amorphous Ge₃₀Sb₁₇Se₂₅S₂₈ by r2SCAN with HSE06's shift (remark: a learned potential made the glass) -> index of refraction at 1550 nm 3.096
amorphous In₇Ge₂₃Se₃₀S₄₀ by r2SCAN with HSE06's shift (remark: a learned potential made the glass) -> index of refraction at 1550 nm 2.286
amorphous Ge₃₄Te₂₉S₃₇ by r2SCAN with HSE06's shift (remark: a learned potential made the glass) -> index of refraction at 1550 nm 2.864
amorphous Ge₅Sb₃₉Se₅₆ by r2SCAN with HSE06's shift (remark: a learned potential made the glass) -> index of refraction at 1550 nm 3.381